Formula & Space group & System & Functional & Result \\
\hline
B2 RuAl & Pm-3m & (110) surface, slab: large & DFT-r2SCAN & E$_{ads}$(H) from r2SCAN -0.81 eV; r2SCAN-calculated adsorption energy E$_{ads}$ for CO -2.333 eV; atomic hydrogen adsorption energy minus CO adsorption energy from the r²SCAN meta-GGA 1.52 eV \\
ilmenite-type zinc metatitanate & - & - & the study of doping limits (r2SCAN, against HSE06's band edges) & n-type doping limit below the CBM 0.74 eV; lowest Fermi level attainable by p-type doping, referenced to the VBM 2.01 eV; lesser of the p-type doping limit above E$_V$ and the n-type doping limit below E$_C$ 0.74 eV \\
GdHBrF & #166 & - & r2SCAN+rVV10 & magnetic moment per atom 0.00 μB per atom \\
Na$_2$ZnSiO$_4$ (sodium zinc orthosilicate) & #7 & - & DFT-HSE06 & computed lowest direct bandgap 5.30 eV \\
Cs$_3$In$_2$I$_7$ & #139 & - & r2SCANh & density 4.37 g/cc; ΔE vs. competing phases 50 meV/atom \\
AgIn$_3$As$_2$Te$_2$ & #115 & - & DFT-r2SCAN & formation energy -0.37 eV per atom \\
BiScS3 & Pnma & (001) surface & r2SCAN+rVV10 & surface energy γ 0.30 J m-2 \\
In2Ti2O7 & C2/m & - & the study of doping limits (r2SCAN, against HSE06's band edges) & n-type doping limit below the CBM 0.30 eV; lowest Fermi level attainable by p-type doping, referenced to the VBM 2.09 eV \\
monoclinic lanthanum monosilicate(1 0 0) surface & - & - & DFT-r2SCAN & surface energy γ 0.93 J m-2 \\
Ta2OsB2 & P4/mnc & (101) surface & DFT-r2SCAN & workfunction 4.56 eV \\
Zn$_4$BeS$_5$ & #82 & - & DD-RSH-CAM with spin-orbit coupling & computed band gap 4.53 eV \\
Pb$_2$SbI & #166 & - & r2SCANh & formation energy -0.37 eV per atom \\